DFT (r2SCAN) predicts that BaMg$_2$P$_2$ (P$\bar{3}$m1) has a softest optical mode frequency at q = 0 (negative if unstable) of 105.5 cm⁻¹, a κ$_l$,avg (300 K) of 6.902 W/(m·K), a lattice thermal conductivity κ$_⊥$ (normal to c) at 300 K of 7.539 W/(m·K) and an average κ$_L$ at 300 K (isotopically pure) of 7.018 W/(m·K).
MS1 predicts that ordered SrMgSe$_{0.5}$S$_{1.5}$ (Pmm2) has a conduction-band effective mass of 0.48 mₑ.
hybrid DFT (HSE06) predicts that TaRuGe (P-6m2) has a calculated band gap of 0.0 eV.
PET-MAD-S 1.6 (machine-learned potential) predicts that NbV$_5$ (P$\bar{3}$m1) has a bulk modulus B$_0$ of 134 GPa.